## trigonal Pd8Rh9Mn4Mg12Sr2 (No. 164), orbitals: Mg Mn Pd Rh Sr
r²SCAN+rVV10 results
monolayer ionization potential: 2.63 eV
ΔE_vac across an isolated layer: 0.00 eV
calculated band gap increase from bulk to freestanding monolayer: 0.00 eV
2D magnetization M_2D of a freestanding layer: 0 μB per nm²
energy cost of exfoliation per unit area (ΔE_exf): 35.7 meV Å⁻²